Calculated properties

compound	symmetry	case	functional	maximum first-shell Mg–neighbour separation r_max [Å]	out-of-plane strain normal to (001) [%]
Mg3O8Zn5	Pm, #6	biaxial ε∥ = -1%, (001) plane	DFT-PBE	2.006	1.307